Calculations on the Nb(110)/single-layer WSi2N4 contact with r2SCAN+rVV10 yield a work function Φ of the contact of 4.651 eV.